Calculated properties

DFT (PBEsol) run on TiMo2Al in F-43m finished: density of states within about 0.2 eV of the Fermi level = 1.068 states/eV per atom, mean Fermi velocity = 2.481 10⁵ m/s, shear modulus (Hill average) = 46.84 GPa, Young's modulus (Hill average) = 130.2 GPa, elastic constant C11 = 217.3 GPa, elastic constant C12 = 185.0 GPa
r2SCAN meta-GGA run on KHTe in P21/m finished: bulk modulus = 12 GPa